{"compound": "GeI2", "space_group": "P-3m1, #164", "system": "two-dimensional (2D) nanosheet, 1 monolayer", "method": "rev-vdW-DF2", "mean nearest-neighbour (NN) spacing [Å]": 3.018, "geometric thickness (center to center of the outermost atoms) [Å]": 3.532, "lattice parameter a [Å]": 4.238}
{"compound": "calcium manganese gallium germanide Ca3MnGa3Ge2", "space_group": "P-62m, #189", "system": "(10-10) slab, film 6.0 angstroms in thickness", "method": "r2SCAN meta-GGA", "mean nearest-neighbour (NN) spacing [Å]": 2.777, "separation of the film's two opposite outermost atomic planes [Å]": 5.280, "shortest interatomic distance [Å]": 2.620}
{"compound": "Ta-Ga-Al compound TaGa2Al", "space_group": "I4/mmm, #139", "system": "(100) slab, film 15.2 angstroms in thickness", "method": "r2SCAN meta-GGA", "mean nearest-neighbour (NN) spacing [Å]": 2.686, "separation of the film's two opposite outermost atomic planes [Å]": 13.51, "shortest interatomic distance [Å]": 2.634}
{"compound": "barium zinc phosphide Ba3Zn2P4", "space_group": "C2/m, #12", "system": "(010) slab, film 8.6 angstroms in thickness", "method": "r2SCAN meta-GGA", "mean nearest-neighbour (NN) spacing [Å]": 2.562, "separation of the film's two opposite outermost atomic planes [Å]": 6.595, "shortest interatomic distance [Å]": 2.174}
{"compound": "Fe-Co-Pt compound FeCo3Pt", "space_group": "P21/m, #11", "system": "(010) slab, film 5.4 angstroms in thickness", "method": "r2SCAN meta-GGA", "mean nearest-neighbour (NN) spacing [Å]": 2.432, "separation of the film's two opposite outermost atomic planes [Å]": 3.746, "shortest interatomic distance [Å]": 2.391}
{"compound": "Y6In3O2", "space_group": "I4/mmm", "system": "(101) surface, 4.6 Å film", "method": "r2SCAN meta-GGA", "mean nearest-neighbour (NN) spacing [Å]": 2.502, "separation of the film's two opposite outermost atomic planes [Å]": 3.422, "shortest interatomic distance [Å]": 2.260}
{"compound": "CsCl-type LuCd", "system": "(110) slab, film 15.3 angstroms in thickness", "method": "r2SCAN meta-GGA", "mean nearest-neighbour (NN) spacing [Å]": 3.146, "separation of the film's two opposite outermost atomic planes [Å]": 12.90, "shortest interatomic distance [Å]": 3.138}
{"compound": "tungsten molybdenum silicide WMoSi2", "space_group": "P4mm, #99", "system": "(110) slab, film 8.9 angstroms in thickness", "method": "r2SCAN meta-GGA", "mean nearest-neighbour (NN) spacing [Å]": 2.553, "separation of the film's two opposite outermost atomic planes [Å]": 6.976, "shortest interatomic distance [Å]": 2.503}
{"compound": "hafnium titanium niobium silicide HfTiNbSi6", "space_group": "Imm2, #44", "system": "(110) slab, film 6.9 angstroms in thickness", "method": "r2SCAN meta-GGA", "mean nearest-neighbour (NN) spacing [Å]": 2.576, "separation of the film's two opposite outermost atomic planes [Å]": 4.673, "shortest interatomic distance [Å]": 2.473}
{"compound": "strontium yttrium oxide SrYO", "space_group": "C2/m, #12", "system": "(001) slab, film 7.8 angstroms in thickness", "method": "r2SCAN meta-GGA", "mean nearest-neighbour (NN) spacing [Å]": 2.783, "separation of the film's two opposite outermost atomic planes [Å]": 5.750, "shortest interatomic distance [Å]": 2.155}
{"compound": "Ag2GeSTe2", "space_group": "Cmc21, #36", "system": "(100) slab, film 13.0 angstroms in thickness", "method": "HSE06 hybrid DFT", "mean nearest-neighbour (NN) spacing [Å]": 2.477, "separation of the film's two opposite outermost atomic planes [Å]": 11.05, "shortest interatomic distance [Å]": 2.311}
{"compound": "MnGeS4", "space_group": "C2/m", "system": "sheet, 1 layer", "method": "r²SCAN+rVV10", "mean nearest-neighbour (NN) spacing [Å]": 2.355, "geometric thickness (center to center of the outermost atoms) [Å]": 2.704, "lattice parameter a [Å]": 3.373, "unit-cell edge length b [Å]": 5.886}
{"compound": "scandium indium nitride Sc2InN", "space_group": "P63/mmc, #194", "system": "(10-10) slab, film 8.4 angstroms in thickness", "method": "r2SCAN meta-GGA", "mean nearest-neighbour (NN) spacing [Å]": 2.408, "separation of the film's two opposite outermost atomic planes [Å]": 7.883, "shortest interatomic distance [Å]": 2.124}
{"compound": "W-Mo-Ru compound WMo2Ru3", "space_group": "P-6m2, #187", "system": "(11-20) slab, film 5.5 angstroms in thickness", "method": "r2SCAN meta-GGA", "mean nearest-neighbour (NN) spacing [Å]": 2.572, "separation of the film's two opposite outermost atomic planes [Å]": 3.792, "shortest interatomic distance [Å]": 2.552}
{"compound": "Mg3Pd", "system": "(11-20) film, about 12 Å thick, with Cd for the outermost Mg", "method": "DFT (PBEsol)", "mean nearest-neighbour (NN) spacing [Å]": 2.670, "geometric thickness (center to center of the outermost atoms) [Å]": 9.387, "first-neighbor distance from a substitutional site to the film's host atoms [Å]": 2.733}
{"compound": "Fe-Ni compound Fe2Ni7", "space_group": "P-31m, #162", "system": "(0001) slab, film 6.0 angstroms in thickness", "method": "r2SCAN meta-GGA", "mean nearest-neighbour (NN) spacing [Å]": 2.441, "separation of the film's two opposite outermost atomic planes [Å]": 3.950, "shortest interatomic distance [Å]": 2.441}